Computed values

Ga2Al3P3Sb2 in Imm2
functional: PBEsol
remark: doubtful
effective mass of electrons: 0.37 m0

La$_2$NiP$_2$ in I4/mmm
functional: r²SCAN
lattice parameter along the a axis: 4.221 Å
unit cell dimension c: 13.96 Å
theoretical density: 5.322 g/cm³
⟨d$_{NN}$⟩: 2.421 Å
shortest La–X distance (X in the first shell): 2.860 Å
longest center-to-vertex distance in the La coordination polyhedron: 2.988 Å

BeZn3STe3 in R3m
functional: r²SCAN+SOC
volume: 25 Å³/atom

BeHg$_2$Zn$_2$S$_5$ in R3m
functional: r²SCAN
heat of formation: -0.6 eV atom⁻¹

ScPdAs in F-43m
functional: WC
C$_{44}$: 59.44 GPa
ν$_{VRH}$: 0.341
isotropic aggregate V$_P$: 5.120 km s⁻¹
speed of sound (shear waves, polycrystal): 2.514 km s⁻¹
elastic-constant Debye temperature T$_D$: 317.3 K

Mg$_3$ZnS$_3$Te in R3m
functional: PET-MAD-S 1.6 (machine-learned potential)
remark: without LO-TO splitting
top zone-centre optical mode: 335 1/cm

RbRhS$_2$ in R3m
functional: RPA@r²SCAN
heat of formation: -0.9 eV atom⁻¹

GaBNAs in P-6m2, -3% equibiaxial strain in (0001), other strain components zero
functional: rev-vdW-DF2
strain energy E$_s$: 50.54 meV atom⁻¹
mean in-plane stress (negative in compression): -17.88 GPa

Sr$_2$RuGaO$_6$ in Fm-3m
functional: WC
remark: not the ground state
net spin moment: 0.3 Bohr magnetons per atom

Sc$_2$InAlN$_4$ in C2/m, -2.4% [100] uniaxial strain, lateral dimensions fixed
functional: BEEF-vdW
strain energy E$_s$: 8.092 meV atom⁻¹
uniaxial stress (tension positive): -9.530 GPa

Zr$_2$TiSn in P4/mmm
functional: optB88-vdW
mean density of states in a window of roughly ±0.4 eV centred on E$_F$: 1.326 states/eV per atom

LiRhS$_2$ in P-3m1, sheared by +1.5% between the [0001] and [1-100] axes
functional: r²SCAN
calculated band gap: 1.1 eV

PbCd$_2$S$_3$ in Imm2, uniaxial strain ∥ [001]: +4.5%
functional: MGGAC
calculated E$_g$^dir: 2.238 eV

half-Heusler MgCuSn
functional: PBEsol
calculated band gap: 0.0 eV

Sc$_2$ZnAl in Fm-3m
functional: r²SCAN
volume: 19 Å³/atom

In$_3$SnGe$_2$Sb$_3$ in R3
functional: PBEsol+D3(BJ)
volume: 25 Å³/atom

Sr2ZnBiAs in Cmc21
functional: HSEsol
effective mass of electrons: 0.50 m0

NaCaCdSb in F-43m
functional: PET-OMAD-S (machine-learned potential)
B$_0$: 32 GPa

La4Ag3Zn in P4/mmm
functional: revTPSS
calculated band gap: 0.0 eV

AgAlSiTe$_4$ in I-4
functional: r²SCAN+rVV10
heat of formation: -0.3 eV atom⁻¹

CdSe in R3m
functional: DSH
calculated E$_g$^dir: 1.721 eV
experiment: CdSe (P63mc): band gap = 1.74 eV (300 K)

RbCoSe$_2$ in I-4m2
functional: r²SCAN
remark: without LO-TO splitting
top zone-centre optical mode: 301 1/cm

MgLu$_3$O in Pm-3m
functional: HSE06
remark: doubtful: it includes the strain energy of another functional's geometry
heat of formation: -1.1 eV atom⁻¹

Nb$_4$VCrC$_2$N$_4$ in Cm
functional: optPBE-vdW
calculated band gap: 0.0 eV